Computed values

transition-state theory on optB88-vdW//r²SCAN+rVV10 predicts that the reaction O-H* + Si2H6 → O-SiH3* + SiH4 on methylated amorphous SiO2 with 2.8 Si-CH3/nm² and 1.4 OH/nm² (model of SiOCH) (10 Pa gas pressure, 1.45 nm² cell) (remark: r2SCAN+rVV10 missed its lab check on sticking probabilities; one patch of a glass that a learned potential made; the slab may have a lower form; with estimated vibrations) has a log₁₀ of the net reaction rate per surface site (s⁻¹) at 150 °C, side reactions ignored of -14.8, a log₁₀ of the net reaction rate per surface site (s⁻¹) at 250 °C, side reactions ignored of -11.9, a log₁₀ of the net reaction rate per surface site (s⁻¹) at 350 °C, side reactions ignored of -9.9 and a log₁₀ of the net reaction rate per surface site (s⁻¹) at 450 °C, side reactions ignored of -8.4.